PBE run on bcc Ni finished: N(E) within ~0.2 eV of E_F = 1.706 states/eV per atom, average Fermi velocity = 2.547 10⁵ m/s, spin polarization near E_F = -75.03 %, highest spin magnetic moment among all atomic sites = 0.622 Bohr magnetons; vs observed: Ni (fcc, Fm-3m): ordered moment 0.6 μB (for Ni, 0 K, neutron diffraction)
LDA run on Ag2BiPO6 (R3, #146), +2.4% strain applied along the [0001] axis (remark: doubtful) finished: N(E) within ~0.2 eV of E_F = 0.168 states/eV per atom
WC run on ThHg2 (P6_3/mmc, #194), -1.2% (10-10) biaxial strain finished: N(E) within ~0.2 eV of E_F = 0.463 states/eV per atom
PBEsol run on MoTiCN (P4/mmm) finished: N(E) within ~0.2 eV of E_F = 0.491 states/eV per atom, average Fermi velocity = 6.339 10⁵ m/s
r2SCAN run on Fe3Sn (P6_3/mmc, #194), spin-unpolarized finished: N(E) within ~0.2 eV of E_F = 2.889 states/eV per atom
r²SCAN+rVV10 run on BiGaSb2Te6 (R3m, #160), at the lattice parameters of BiInSb2Te6 finished: N(E) within ~0.2 eV of E_F = 0.101 states/eV per atom
PBE run on VPtNi (Imm2, #44) finished: N(E) within ~0.2 eV of E_F = 0.793 states/eV per atom, average Fermi velocity = 3.624 10⁵ m/s
r2SCAN run on L12 Ag3In finished: N(E) within ~0.2 eV of E_F = 0.290 states/eV per atom, average Fermi velocity = 12.69 10⁵ m/s
LDA run on Ni3Ru (R-3m, #166) finished: N(E) within ~0.2 eV of E_F = 1.782 states/eV per atom, average Fermi velocity = 2.267 10⁵ m/s, spin polarization near E_F = -26.90 %, highest spin magnetic moment among all atomic sites = 0.417 Bohr magnetons
PBEsol run on LaAu2Si2 (I4/mmm, #139) finished: N(E) within ~0.2 eV of E_F = 0.279 states/eV per atom
r2SCAN run on NbMoN2 (P-6m2, #187), [0001], [1-100] shear strain component = +4.5% finished: N(E) within ~0.2 eV of E_F = 0.397 states/eV per atom, E(ε) − E(0) = 17.35 meV atom⁻¹, shear stress τ = 11.85 GPa
WC run on TiMoVN3 (Imm2), at 3 GPa finished: N(E) within ~0.2 eV of E_F = 0.622 states/eV per atom
PBEsol run on Ti2TaCu3 (P3m1, #156), external pressure of 10 GPa finished: N(E) within ~0.2 eV of E_F = 0.986 states/eV per atom
LDA run on Ta2Te (P4/nmm, #129) finished: N(E) within ~0.2 eV of E_F = 0.727 states/eV per atom
PBEsol run on CrMnB8 (C2/m, #12) finished: N(E) within ~0.2 eV of E_F = 0.189 states/eV per atom, spin polarization near E_F = 32.00 %, highest spin magnetic moment among all atomic sites = 0.503 Bohr magnetons
PBE+SOC run on TaVSe5 (I4mm, #107), external pressure of 8 GPa finished: N(E) within ~0.2 eV of E_F = 0.567 states/eV per atom
PBE run on NiCu4Al2 (R3m), +2.25% biaxial strain in the (0001) plane finished: N(E) within ~0.2 eV of E_F = 0.386 states/eV per atom, E(ε) − E(0) = 8.199 meV atom⁻¹, ⟨σ_∥⟩ (tension positive) = 4.451 GPa
revPBE run on MnNiAsBr (P3m1, #156), external pressure of 16 GPa finished: N(E) within ~0.2 eV of E_F = 0.576 states/eV per atom, average Fermi velocity = 2.513 10⁵ m/s, spin polarization near E_F = -7.97 %, highest spin magnetic moment among all atomic sites = 2.672 Bohr magnetons
PBE run on Hf3Zr2CN4 (R3m) (remark: doubtful) finished: N(E) within ~0.2 eV of E_F = 0.317 states/eV per atom
LDA run on InGaSbCl (P3m1), at 3 GPa finished: N(E) within ~0.2 eV of E_F = 0.352 states/eV per atom
r²SCAN+rVV10 run on AlBNAs (Cm, #8), at the lattice parameters of AlBNP finished: N(E) within ~0.2 eV of E_F = 0.103 states/eV per atom
PW91 run on ordered PtGe0.5Si0.5 (Pmc2_1, #26), +3% (001) biaxial strain finished: N(E) within ~0.2 eV of E_F = 0.299 states/eV per atom
WC run on CdSnP2 (P3m1, #156), +1.5% strain applied along the [11-20] axis finished: N(E) within ~0.2 eV of E_F = 0.166 states/eV per atom, average Fermi velocity = 2.890 10⁵ m/s
PBEsol run on IrPt3Si4 (Pm, #6), [001], [010] shear strain component = +4.5% finished: N(E) within ~0.2 eV of E_F = 0.248 states/eV per atom